Simulation summary

formula, space group, system, method, remark, result
CuZn3Ga, Cmcm, -, HSE, doubtful: it includes the strain energy of another functional's geometry, formation energy -0.03 eV/atom
Ca6Pd5Ag, Cmmm, "(010) slab, 7.4 Å film", r²SCAN, -, mean NN distance 2.964 Å; film thickness measured between the outermost atomic centers 5.206 Å; shortest interatomic distance 2.868 Å
MgCdSSe, Pmc21, "Bi substituting for S, 1 in 8", SCAN+rVV10, -, total spin magnetic moment of the cell 0.998 μB; highest spin moment of any atom 0.306 μB
Hf6Ga2N, Fm-3m, -, GGA-PBEsol, -, formation energy -0.63 eV/atom
CaH2PbO2Br2, Cm, "F_O defect (3-fold site), 1 in 8", HSE, -, calculated widest band gap in the vicinity of the Fermi level 3.806 eV; calculated E_gap (HOMO-LUMO) 0.000 eV
Mg2HfPd9, P4/mmm, "Cd_Mg defect, 1 in 4", HSE12s, -, density of states N(E) averaged over approximately EF ± 0.4 eV 0.487 states/eV per atom
ZrTi2Al5, C2/m, "V_Al^0 defect (next to 6 Al, 4 Ti and 2 Zr), 32-atom cell", r²SCAN, -, density of states N(E) averaged over approximately EF ± 0.4 eV 0.522 states/eV per atom
indium monosulfide, Pnnm, "Zr_In defect, 1 in 16", r2SCAN+SOC, doubtful, substitution energy E_sub -0.63 eV